Calculated properties

Task: estimate the optB88-vdW result for SnPtS2Te2 (P3m1).
Answer: electronic density of states near the Fermi level (within about 0.2 eV) 0.287 states/eV per atom

Task: estimate the r2SCAN+rVV10 result for Mg3Ni2Cu (No. 65) (remark: doubtful).
Answer: electronic density of states near the Fermi level (within about 0.2 eV) 0.427 states/eV per atom

Task: estimate the rev-vdW-DF2 result for Ti2V (No. 164).
Answer: electronic density of states near the Fermi level (within about 0.2 eV) 1.856 states/eV per atom and average Fermi velocity 2.250 10⁵ m/s

Task: estimate the r²SCAN result for A15 Mo3Sn (No. 223).
Answer: electronic density of states near the Fermi level (within about 0.2 eV) 0.566 states/eV per atom

Task: estimate the rev-vdW-DF2 result for Sc2TiCu3 (No. 65).
Answer: electronic density of states near the Fermi level (within about 0.2 eV) 1.076 states/eV per atom, spin polarization near the Fermi level 28.00 % and largest local magnetic moment (spin contribution) 0.550 μB

Q: What does HSE give for Ca2AuB (No. 160)?
A: The electronic density of states near the Fermi level (within about 0.2 eV) is 0.540 states/eV per atom and the average Fermi velocity is 4.782 10⁵ m/s.

Task: estimate the r²SCAN result for AlB3P2As2 (No. 156) (-1% biaxial strain in the (0001) plane).
Answer: electronic density of states near the Fermi level (within about 0.2 eV) 0.153 states/eV per atom, strain energy 2.410 meV per atom and average of the two in-plane principal stresses (tension taken as positive) -2.659 GPa

Task: estimate the GGA-PBEsol result for Sr2Au (No. 64).
Answer: electronic density of states near the Fermi level (within about 0.2 eV) 0.793 states/eV per atom

Q: What does GGA-PBEsol give for LaSc2Ga3 (No. 123) (-0.8% biaxial strain in the (001) plane)?
A: The electronic density of states near the Fermi level (within about 0.2 eV) is 0.500 states/eV per atom, the strain energy is 0.783 meV per atom and the average of the two in-plane principal stresses (tension taken as positive) is -0.778 GPa.

Q: What does revTPSS give for ScInAuAl (No. 47)?
A: The electronic density of states near the Fermi level (within about 0.2 eV) is 0.441 states/eV per atom.

Q: What does GGA-PBEsol give for IrPd3Cu4 (No. 123) (on the lattice of IrPd3Zn4)?
A: The electronic density of states near the Fermi level (within about 0.2 eV) is 1.260 states/eV per atom.

Q: What does r²SCAN give for NiTa7 (No. 123)?
A: The electronic density of states near the Fermi level (within about 0.2 eV) is 0.676 states/eV per atom.

Q: What does SCAN give for TiCu2Ga (No. 225)?
A: The electronic density of states near the Fermi level (within about 0.2 eV) is 0.375 states/eV per atom and the average Fermi velocity is 5.565 10⁵ m/s.

Q: What does r²SCAN give for Ti2TaNbGe2 (No. 115)?
A: The electronic density of states near the Fermi level (within about 0.2 eV) is 0.543 states/eV per atom, the Drude plasma energy ħω_p averaged over directions is 3.926 eV, the ħω_p,ab is 4.358 eV, the ħω_p,c is 2.874 eV, the directionally averaged resistivity–mean free path product is 15.52 10⁻¹⁶ Ω m² and the bulk resistivity × MFP, basal plane is 13.76 10⁻¹⁶ Ω m².

Q: What does HSE12s give for V2GaC (No. 166)?
A: The electronic density of states near the Fermi level (within about 0.2 eV) is 0.492 states/eV per atom and the average Fermi velocity is 3.959 10⁵ m/s.

Task: estimate the rVV10 result for Sr2MgCu (No. 99) (on the lattice of Sr2MgAg).
Answer: electronic density of states near the Fermi level (within about 0.2 eV) 0.562 states/eV per atom

Q: What does vdW-DF3-opt2 give for Nb3V2Cr (No. 65) (+2.4% biaxial strain in the (001) plane)?
A: The electronic density of states near the Fermi level (within about 0.2 eV) is 1.452 states/eV per atom.

Task: estimate the revTPSS result for AgGaTe2 (No. 156).
Answer: electronic density of states near the Fermi level (within about 0.2 eV) 0.678 states/eV per atom

Q: What does HSE give for ZrVCu2Ge4 (No. 99) (on the lattice of NbVCu2Ge4)?
A: The electronic density of states near the Fermi level (within about 0.2 eV) is 0.136 states/eV per atom.

Task: estimate the MVS result for TiTaWRh (F-43m) (remark: doubtful).
Answer: electronic density of states near the Fermi level (within about 0.2 eV) 0.315 states/eV per atom

Q: What does rev-vdW-DF2 give for Mo2Rh (Fd-3m)?
A: The electronic density of states near the Fermi level (within about 0.2 eV) is 0.692 states/eV per atom.

Q: What does GGA-PBEsol give for TaCoRh (No. 12)?
A: The electronic density of states near the Fermi level (within about 0.2 eV) is 0.754 states/eV per atom, the arithmetic mean of the Voigt and Reuss shear moduli is 99.93 GPa, the aggregate Young's modulus Y (VRH) is 266.6 GPa, the Poisson's ratio (Voigt–Reuss–Hill average) is 0.334, the polycrystalline P-wave velocity is 5.357 km s⁻¹ and the polycrystalline shear wave velocity is 2.675 km s⁻¹.

Task: estimate the r2SCAN+D3(BJ)-ATM result for Sc2C (I41/amd) (on the lattice of Sc2O).
Answer: electronic density of states near the Fermi level (within about 0.2 eV) 0.548 states/eV per atom

Q: What does rMS-RPBEl give for Ca2IrRhN2 (No. 47) (on the lattice of Sr2IrRhN2)?
A: The electronic density of states near the Fermi level (within about 0.2 eV) is 0.351 states/eV per atom.